DFT results

AlIn₃SbTe₃ [Immm, orthorhombic] / DFT-r2SCAN / formation energy -0.28 eV/atom
Sc8FeRu3Pd4 [I4/mmm] / DFT-r2SCAN / formation energy -0.76 eV/atom
Rh₄PtAl₅ [P4/mmm, tetragonal] / DFT-HSE06 (remark: doubtful: it includes the strain energy of another functional's geometry) / formation energy -1.29 eV/atom
Rh₂B [Pnma, orthorhombic] / vdW-DF-cx (remark: doubtful: it includes the strain energy of another functional's geometry) / formation energy -0.21 eV/atom
V₂CAs₂ [R3̄m, rhombohedral], 2D form, number of layers: 1 / r2SCAN+rVV10 (remark: doubtful: it includes the strain energy of another functional's geometry) / formation energy -0.40 eV/atom
InAl₂As₃ [Pmn2₁, orthorhombic] / DFT (LDA) (remark: doubtful: it includes the strain energy of another functional's geometry) / formation energy -0.37 eV/atom
Cu₂Sb₃ [R3̄c, rhombohedral] / DFT-HSE06 (remark: doubtful: it includes the strain energy of another functional's geometry) / formation energy 0.09 eV/atom
ScLaSe₃ [P2₁/m, monoclinic] / DFT-PBEsol / formation energy -1.79 eV/atom
TaSn₃S₈ [C2/m, monoclinic] / MACE-MPA-0 (machine-learned potential) (remark: doubtful: it includes the strain energy of another functional's geometry) / formation energy -0.51 eV/atom
Ca₃PdNi [P2₁/m, monoclinic] / DFT-r2SCAN / formation energy -0.34 eV/atom
Sc3Sn5 [P-62m] / PET-OMAD-S (machine-learned potential) / formation energy -0.47 eV/atom
CuZnAs [F4̄3m, cubic] / DFT-r2SCAN / formation energy -0.07 eV/atom
strontium trisulfide [Aea2, orthorhombic] / DFT-r2SCAN / formation energy -1.22 eV/atom
Ta2NbW13 [Amm2] / SCAN (remark: doubtful: it includes the strain energy of another functional's geometry) / formation energy -0.04 eV/atom
Ca6Pt2Au [P-31m] / DFT (LDA) (remark: doubtful: it includes the strain energy of another functional's geometry) / formation energy -0.61 eV/atom
SrCaZn₂Sn₂ [P3m1, trigonal] / DFT-r2SCAN (remark: doubtful: it relaxed to a cell whose proportions differ from the given one's by over 8%) / formation energy -0.59 eV/atom
Zr6AlN [R-3] / N12 (remark: doubtful: it includes the strain energy of another functional's geometry) / formation energy -0.51 eV/atom
Ta4Ru [I4/m] / DFT-PBEsol / formation energy -0.21 eV/atom
Al₂B₅N₇ [R3m, rhombohedral] / DFT-r2SCAN / formation energy -1.08 eV/atom
V₂CS₂ [P3̄m1, trigonal], 2D form, number of layers: 1 / DFT (LDA) (remark: doubtful: it includes the strain energy of another functional's geometry) / formation energy -0.91 eV/atom
CaYCuTe₃ [P2₁/m, monoclinic] / DFT-PBEsol / formation energy -1.15 eV/atom
Heusler TiPd₂Sn [Fm3̄m, cubic] / DFT-PBEsol / formation energy -0.64 eV/atom
lead dioxide [Pnnm, orthorhombic] / DFT-HSE06 (remark: doubtful: it includes the strain energy of another functional's geometry) / formation energy -0.74 eV/atom [measured: PbO2 (plattnerite, P42/mnm): formation enthalpy = -277.4 kJ/mol (298.15 K)]
ScZr₇ [Immm, orthorhombic] / N12 (remark: doubtful: it includes the strain energy of another functional's geometry) / formation energy 0.02 eV/atom